Calculated properties

Task: estimate the vdW-DF2 result for ZrSnS2TeSe (space group Pm, #6) ((1,1) superlattice) (remark: doubtful: it includes the strain energy of another functional's geometry).
Answer: enthalpy of formation -0.77 eV/atom

Task: estimate the rev-vdW-DF2 result for TiMoSe2Te2 (space group P3m1, #156).
Answer: enthalpy of formation -0.63 eV/atom

Q: What does rVV10 give for CoNi3S4 (space group P-43m, #215)?
A: The enthalpy of formation is -0.44 eV/atom.

Q: What does DFT-r2SCAN give for Ni2ZnHgGa2 (space group Pmmm) (1 + 1 superlattice)?
A: The enthalpy of formation is -0.15 eV/atom.

Task: estimate the LAK result for Ge2STe (space group Pm) (remark: doubtful: it includes the strain energy of another functional's geometry).
Answer: enthalpy of formation -0.02 eV/atom

Task: estimate the SevenNet-0 (machine-learned potential) result for Zr2GaC (space group R3m, #160).
Answer: enthalpy of formation -0.74 eV/atom

Task: estimate the DFT-r2SCAN result for IrSn4 (space group Ccce, #68).
Answer: enthalpy of formation -0.16 eV/atom

Q: What does MS-PBEl give for WAs (space group Pnma, #62)?
A: The enthalpy of formation is 0.03 eV/atom.